With r²SCAN, we obtain for PdCu12Au3 in P4/mmm a maximum ρλ over the transport axes of 13.3 ×10⁻¹⁶ Ω m².
With r²SCAN, we obtain for Sc<sub>2</sub>Hf<sub>3</sub>TiN<sub>6</sub> in C2/m a maximum ρλ over the transport axes of 16.0 ×10⁻¹⁶ Ω m².
Calculations on Sr<sub>2</sub>InGaN in P2<sub>1</sub>/m with r2SCAN+rVV10 yield a maximum ρλ over the transport axes of 312 ×10⁻¹⁶ Ω m².
Calculations on AgAu<sub>3</sub>Zn<sub>6</sub> in P2<sub>1</sub>/m with r²SCAN yield a maximum ρλ over the transport axes of 12.5 ×10⁻¹⁶ Ω m².
With r²SCAN, we obtain for ZrCuZn<sub>2</sub> in Cmcm a maximum ρλ over the transport axes of 17.7 ×10⁻¹⁶ Ω m².
Calculations on Co<sub>3</sub>Ni<sub>2</sub>Pd in C2/m with r²SCAN yield a maximum ρλ over the transport axes of 11.1 ×10⁻¹⁶ Ω m² and a current spin polarisation P of 70 %.
Calculations on Ba<sub>4</sub>Pd<sub>3</sub>Zn in Pmm2 with r²SCAN yield a maximum ρλ over the transport axes of 41.3 ×10⁻¹⁶ Ω m².
With r²SCAN, we obtain for Hf<sub>2</sub>TiCu in P4/mmm a maximum ρλ over the transport axes of 23.4 ×10⁻¹⁶ Ω m².